When PtErSb (space group F-43m, cubic) is calculated with PBE, the density is 11.30 g/cm3, the decomposition energy (negative if stable) is -175 meV atom⁻¹ and the DOS at E_F is 0.00 per eV per atom.
We ran r2SCAN on AlCuSi2P4 (space group I-4, tetragonal) (spin polarization neglected) and found that its density is 3.04 g/cm3 and its E_coh per atom is 4.20 eV per atom.
We ran r2SCAN on LiS·H2O (space group Immm) and found that its density is 1.19 g/cm3, its decomposition energy (negative if stable) is 48 meV atom⁻¹ and its E_coh per atom is 3.44 eV per atom.
We ran r²SCAN+rVV10 on SrCsBr3 (space group P4/mbm, tetragonal) and found that its atomic volume is 40 A^3/atom.
When MgCa2C6 (space group Cmce, orthorhombic) is calculated with r2SCAN, the net spin moment is 0.0 μ_B/atom.
We ran r²SCAN+rVV10 on In2NaCsTe4 (space group I422, tetragonal) and found that its atomic volume is 35 A^3/atom.
We ran r2SCAN on TlRbSeO3 (space group P-3, trigonal) and found that its atomic volume is 21 A^3/atom.
When Na3MnAsCl2 (space group P4/nmm) is calculated with PBE, the net spin moment is 0.0 μ_B/atom.
When Co2La3SrO8 (space group Cm, monoclinic) is calculated with PBE+U (remark: the magnetic order is undecided), the maximum local moment m_max is 2.44 μB, the saturation magnetization is 0.18 T and the energy of the lowest non-ferromagnetic order relative to the ferromagnetic state is 0.0 meV per magnetic atom.
We ran HSE06 on K4BeP2 (space group R-3m) and found that its net spin moment is 0.0 μ_B/atom.
We ran PBE on AlZrOs2 (space group Fm-3m, cubic) and found that its density is 13.08 g/cm3, its E_coh per atom is 7.02 eV per atom and its DOS at E_F is 0.86 per eV per atom.
We ran r2SCAN on ScZrC2 (space group R-3m) and found that its net spin moment is 0.0 μ_B/atom.
We ran HSE06 on CoCs2O3 (space group Cmcm, orthorhombic) and found that its net spin moment is 0.0 μ_B/atom.
We ran r²SCAN+D4 on IrSeBr (space group P63mc) and found that its density is 8.45 g/cm3 and its decomposition energy (negative if stable) is 44 meV atom⁻¹.
When CrCsCl3 (space group C2/c, monoclinic) is calculated with PBE, the density is 3.21 g/cm3, the decomposition energy (negative if stable) is 56 meV atom⁻¹ and the E_coh per atom is 3.28 eV per atom.
We ran r²SCAN+rVV10 on BeRbPO4 (space group P63, hexagonal) and found that its calculated E_gap is 6.1 eV.
We ran r²SCAN+U on Ni3CaO6 (space group C2/m, monoclinic) and found that its maximum local moment m_max is 1.65 μB, its saturation magnetization is 0.00 T and its energy of the lowest non-ferromagnetic order relative to the ferromagnetic state is -5 meV per magnetic atom.
When SrNaSb (space group P-62m, hexagonal) is calculated with r2SCAN, the net spin moment is 0.0 μ_B/atom.
We ran r²SCAN+U on Co3NaO6 (space group C2/m, monoclinic) and found that its atomic volume is 11 A^3/atom.
We ran r2SCAN on OsTeSe (space group Pmn21, orthorhombic) and found that its formation energy is -0.2 eV per atom.
When Ti2FeKO6 (space group Amm2, orthorhombic) is calculated with r2SCAN, the atomic volume is 13 A^3/atom.
We ran HSE06 on Re4LiNa3O16 (space group P2/m, monoclinic) and found that its atomic volume is 17 A^3/atom.
We ran r²SCAN+rVV10 on ThI3Cl (space group P41, tetragonal) and found that its net spin moment is 0.0 μ_B/atom.
When LaPt2Al3 (space group Cmcm) is calculated with r2SCAN, the atomic volume is 19 A^3/atom.
When RhSbS (P213) is measured, the density is 7.79 g/cm³ (pyrite type, 298 K, ordered, X-ray density). We ran r2SCAN on RhSbS (space group P213, cubic) and found that its density is 7.63 g/cm3, its decomposition energy (negative if stable) is -130 meV atom⁻¹ and its E_coh per atom is 4.32 eV per atom.
When Pd(OH)2 (space group C2) is calculated with r2SCAN, the net spin moment is 0.0 μ_B/atom.
We ran r²SCAN+rVV10 on HeNiO2 (space group R-3m, rhombohedral) and found that its modulus of rigidity (G) is 28 GPa and its tensile modulus is 68 GPa.
We ran r²SCAN+U on NaNiFeO3 (space group P21/m) and found that its density is 5.07 g/cm3 and its decomposition energy (negative if stable) is 13 meV atom⁻¹.
We ran PBE on BiMgRb (space group P4/nmm, tetragonal) and found that its density is 4.77 g/cm3, its decomposition energy (negative if stable) is -204 meV atom⁻¹ and its E_coh per atom is 2.08 eV per atom.
When Ti2SrBaO6 (space group P4mm, tetragonal) is calculated with r2SCAN, the net spin moment is 0.0 μ_B/atom.
When Bi2MgTe4 (space group R-3m) is calculated with HSE06, the calculated direct gap E_g^dir is 1.18 eV.
When Mg2Mn3Pt5 (space group P4/m) is calculated with r2SCAN, the formation energy is -0.8 eV per atom.